DFT results

Formula; Symmetry; Theory; Remark; Energy relative to the I4mm order [meV/atom]
BaSrHfS4 (barium strontium hafnium sulfide); Cmcm, orthorhombic; HISS; doubtful: it includes the strain energy of another functional's geometry; 0.775
KRb3Li4Te4 (potassium rubidium lithium telluride); Pmm2, orthorhombic; PBEsol; -; -0.223